With HSE06 ΔSCF on r²SCAN+rVV10 geometries, we obtain for an O atom (bonded to C, and to 2 Hf of the surface) of intact adsorbed Mo(CO)6 on clean monoclinic HfO₂(001) surface (coverage = 0.95/nm2) (remark: its lab check passed, but had no case like this; the surface is metastable, as it has a lower form; a bond of the surface opens) an O 1s BE (vs. E_vac of the adsorbate-free surface, one-point calibration to experiment) of 537.32 eV and an oxygen 1s core-electron binding energy shift (ΔCEBE) from the same level in the substrate of 1.27 eV.